DFT results

low-density a-InGaZnO₄ (ρ = 4.75 g/cm³), O atom (bonded to 1 In and 2 Ga; 3.48 Å from the defect) at interstitial H (charge -1; as a hydroxyl; nearest metals Ga at 2.4 Å, In at 2.5 Å, In at 2.6 Å, In at 2.8 Å and Ga at 3.0 Å) by HSE06 on r²SCAN geometries (remark: such values missed their lab check; a learned potential made the glass; it may ionize in a larger cell; metals trap two of the electrons, and in HSE06 such forms are almost never as stable as charge +1) → quadrupole coupling C_Q of ¹⁷O 4.60 MHz
sapphire (Al₂O₃), Sb_Al defect, defect charge -3, electron spin 1/2, point symmetry ~C1 by PBEsol on HSE06 geometries (remark: this charge is never the stable one) → net spin on all the Al atoms 0.15 electrons, net spin on all the O atoms 0.47 electrons, net spin on all the Sb atoms 0.38 electrons
quartz (SiO₂) (#154), Al_Si-C_Si complex, charge 0, C1 symmetry, local vibrational mode: the highest of 2, mainly a stretch of O-C by PBEsol at r²SCAN's lattice (remark: its lab check passed, but had no case like this) → harmonic wavenumber 1611 cm-1
CH₂CHC(O)CHCCHC/Ru(0001) by r²SCAN+rVV10//rev-vdW-DF2 (remark: the same calculation in rev-vdW-DF2 missed its lab check) → formation energy (against CH4(g), H2O(g) and H2(g)) 6.52 eV
amorphous indium gallium zinc oxide with an atomic ratio of In:Ga:Zn = 1:3:2, O atom (bonded to 2 Ga and 1 Zn; 2.87 Å from the defect) at interstitial H (charge -1; as a hydroxyl; nearest metals Ga at 2.4 Å, Zn at 2.5 Å, Zn at 2.5 Å, Zn at 2.7 Å and Ga at 2.7 Å) by LAK on r²SCAN geometries (remark: such values missed their lab check; a learned potential made the glass; metals trap two of the electrons, and in HSE06 such forms are almost never as stable as charge +1; includes a lasting rearrangement of the glass) → quadrupole coupling C_Q of ¹⁷O 4.47 MHz
ionizing electron–NSi₂H₆ collision yielding a rearranged SiH₃N cation, neutral SiH₃ and 2 free electrons in the gas phase, parent molecule: disilylaminyl radical by CCSD(T)//ωB97X-D3(BJ) (remark: not checked against measurements) → thermochemical threshold energy at 0 K 11.06 eV
Pd impurity at the bcc-Mo Σ13(510)[001] STGB, replacing Mo at the most open boundary site, coverage of one solute atom per 0.76 nm² by r²SCAN (remark: this method missed its lab check) → segregation energy from a substitutional site in bulk Mo (negative if bound) -0.97 eV
substitutional P at a top-layer Al site of the Al-terminated γ-TiAl(110) surface, indexed on the four-atom unit cell by RPBE on rescaled rev-vdW-DF2 geometries (remark: the same calculation in rev-vdW-DF2 missed its lab check on pure metals) → substitution energy (P taken from gaseous PH3 minus 3/2 H2, Al returned to solid Al) -1.05 eV, segregation energy (from the like site 5.5 Å deep, negative if this site is favored) -0.89 eV
amorphous In2O3, reaction In-O + H2O → In-OH + H-O of one molecule with one In-O bond, at one 2.23 Å bond picked as typical, with the attacked In bonded to 6 O, and the leaving O to 4 In at angles of 101°, 103° and 114° to the bond, in the product by r²SCAN+rVV10 (remark: a learned potential made the glass; other bonds change too) → distance from the attacked In to the leaving O 4.25 Å, distance from the attacked In to the molecule's O 2.37 Å, distance from the molecule's O to the transferred H 2.49 Å, distance from the leaving O to the transferred H 0.98 Å
dissociation of adsorbed SiClI into SiI* and Cl* on Si-terminated C54 TiSi₂(111) by rev-vdW-DF2 (remark: this method missed its lab check; no saddle was found on the path) → energy of the proposed path's top above the adsorbed reactant 0.49 eV
perovskite (SrTiO₃)_4 containing 1 substitutional Zr at Ti positions, film orientation: (110), biaxial strain: 0%, SG: P1, axes: pseudocubic, a ≤ b by PBEsol (remark: not checked against measurements; for one orientation of the dopants; omits the quantum motion that keeps real SrTiO3 non-polar; includes local shifts around the defects) → mean polar displacement of Ti along a 0.064 Å, mean polar displacement of Ti along b 0.065 Å, mean polar displacement of Ti along c 0.081 Å
ZrCl₂⁺ formation from gas-phase ZrHCl₂ (e⁻ + ZrHCl₂ → ZrCl₂⁺ + H + 2e⁻) by B2GP-PLYP-D3(BJ)//ωB97X-D3(BJ) (remark: not checked against measurements) → thermochemical threshold energy at 0 K 10.25 eV
amorphous HfO₂ bearing 6.7 OH groups per square nanometer, O atom (in Cl2HHfO; bonded to H and Hf, and to Hf of the surface; accepting an H bond from O) of the adsorbed product of the step O-HfCl3* + H2O → O-HfCl2(OH)* + HCl (earlier: HfCl4 binds at O-H and loses Cl as HCl), coverage 0.84 × 10¹⁴ cm⁻² by r²SCAN+rVV10 (remark: one small patch, and a learned potential made the glass; the product may have lower forms) → bond length O-H 0.97 Å, bond length O-Hf 2.14 Å, bond length O-Hf (to the surface) 2.25 Å, hydrogen-bond length from H to its acceptor (accepted from O) 2.06 Å, height above the adsorbate-free surface's top heavy atom -1.8 Å
the aqueous cleavage of the Si-O bond of Si(OH)3-OH by F⁻ with NH4⁺, 3 further explicit waters, etchant at 1 mol/L, its parts already together, associative path by LC-ωPBE-D3(BJ)/SMD//B3LYP-D4 (remark: this method missed its lab check) → Gibbs energy of the reactant complex relative to the separated reactants (25 °C) 15.6 kJ/mol, Gibbs energy of the first transition state relative to the separated reactants (Si-F forms, 25 °C) 48.6 kJ/mol, Gibbs energy of the intermediate relative to the separated reactants (adduct, 25 °C) 31.8 kJ/mol, Gibbs energy of the second transition state relative to the separated reactants (Si-O breaks and H transfer, 25 °C) 63.2 kJ/mol, Gibbs energy of the product complex relative to the separated reactants (25 °C) 32.1 kJ/mol
monoclinic ZrHfO₄ (#7), Cu_Hf defect, chemically ordered alloy, most stable configuration at every charge state by DD-r²SCAN (remark: not checked against measurements) → transition level above valence band (-1/-2) 1.88 eV, pressure coefficient of the transition level's height above the valence band (-1/-2) 18 meV/GPa, pressure coefficient of the transition level's depth below the conduction band (-1/-2) -4 meV/GPa
GaP, As_Ga defect by HSE06 → zero phonon line (hole capture at charge 0) 1.13 eV, relaxation energy (hole capture at charge 0) 0.25 eV, mean phonon energy (hole capture at charge 0) 35 meV, lower bound on the Huang Rhys factor (hole capture at charge 0) 7.1, classical barrier to nonradiative capture (hole capture at charge 0) 0.80 eV, emission peak if radiative (hole capture at charge 0) 0.89 eV